First-principles data

Ge2 Ir2 K1(001) slab (I4/mmm, No. 139), slab: large by the study of adsorption in BEEF-vdW (on RPBE's structures) → BEEF-vdW ensemble spread of the H* binding energy 0.13 eV, BEEF-vdW ensemble spread in ΔE<sub>ads</sub>(CO) 0.16 eV, σ<sub>BEEF</sub>-vdW(ΔE<sub>ads</sub>(H) − ΔE<sub>ads</sub>(CO)) 0.09 eV
Hf5 S8 Sc1(11-1) slab (Cm, No. 8), slab: large by the study of adsorption in BEEF-vdW (on RPBE's structures) → BEEF-vdW ensemble spread of the H* binding energy 0.13 eV